Computed values

Calculations on the point defect Sc(Ga) in gallium phosphide (GaP) with DD-RSH-CAM yield a distance from the Sc atom to its nearest neighbour, P (charge 0) of 2.47 Å and a displacement of the Sc atom from the lattice site (charge 0) of 0.12 Å.